DFT results

Formula & Case & Theory & Remark & Lower bound on log10[r(Cu(111))/r(H-terminated cristobalite)] at 150 °C & Lower bound on log10[r(Cu(111))/r(H-terminated cristobalite)] at 250 °C & Lower bound on log10[r(Cu(111))/r(H-terminated cristobalite)] at 350 °C & Upper limit of the uptake-rate contrast in decades, Cu(111) over H-terminated cristobalite, at 150 °C & Upper limit of the uptake-rate contrast in decades, Cu(111) over H-terminated cristobalite, at 250 °C & Upper limit of the uptake-rate contrast in decades, Cu(111) over H-terminated cristobalite, at 350 °C \\
\hline
bare Cu(111) versus α-cristobalite SiO2(101) with 4.9 Si-H per nm² & initial uptake of (cyclopentadienyl)tris(dimethylamido)hafnium with no inhibitor, precursor supplied at 10 Pa & transition-state theory on rev-vdW-DF2//r²SCAN+rVV10 (no better than guessing on published processes) & this method missed its lab check on sticking probabilities; first steps on ideal surfaces, not a film's selectivity; the limits are for a further step that takes 1 s or no time; this approach missed its lab check on selectivity; uptake on Cu(111) may be too high; uptake on H-terminated cristobalite may be too low & 11.4 & 9.6 & 8.4 & 35.4 & 29.0 & 24.6 \\